Simulation summary

Mn7GeN2 (space group P4/mmm) by DFT-r2SCAN => density 6.37 g/cm³, energy above competing phases 20 meV/atom, cohesive energy 3.94 eV/atom, states at Fermi level 0.50 per eV per atom